First-principles data

## zinc-blende Si0.5Ge0.5, point defect V(Si), an ordered alloy, charge -2, spin 1, about C3v symmetry, nucleus: Si with 4 Ge at 2.40 to 2.44 Å, 4.45 Å from the atom with the most spin, mean of 3 alike
DD-PBE0 on HSE06 geometries results
remark: the ground state is unsure
Voronoi spin population of the atom: 0.015 electrons